Computed values

Calculations on intermetallic Ti2WAl [P4/mmm, No. 123] with PET-MAD-S 1.6 (machine-learned potential) yield a bulk modulus K of 140 GPa.
Calculations on ordered SrS0.5Te0.5 [P4/nmm, No. 129] with SCAN yield a computed direct band gap of 2.560 eV.
Calculations on NaInSbH [P6_3mc, No. 186] with r²SCAN yield a mh* (harmonic average over directions) of 0.204 m0.
Calculations on MnMoSe3Te [Pm, No. 6] with HSE06 (remark: doubtful) yield a computed Eg of 0.00 eV.
Calculations on Zn6SSe2Te3 [Amm2, No. 38] with Stillinger-Weber (force field) yield a speed of sound (shear waves, polycrystal) of 2.472 km s⁻¹ and a ΘD (elastic) of 281.4 K.
With TASK, we obtain for ordered Mg0.25Cd0.75Te [P-4m2, No. 115] (keeping the MgZn3Te4 lattice) an electron effective mass of 0.18 m0.
With LDA, we obtain for intermetallic TiRu3Al5 [Imm2, No. 44] (under 10 GPa) an electronic density of states near the Fermi level (within about 0.2 eV) of 0.419 states/eV per atom.
Calculations on intermetallic Fe5Ir [Cmmm, No. 65] (under 2.5 GPa) with PBEsol+DMFT yield a computed Eg of 0.00 eV.